When the MgYAl (10$\bar{1}$0) surface (P6$_{3}$/mmc) (17.4 Å film) is calculated with DFT (r2SCAN), the work function is 3.55 eV.